First-principles data

According to r2SCAN, HfTaW2Si4C8 [Cm, #8] (remark: doubtful: it includes the strain energy of another functional's geometry) has a mixing energy relative to HfWSi2C4 and TaWSi2C4 in the P3m1 structure of -1.959 meV atom⁻¹.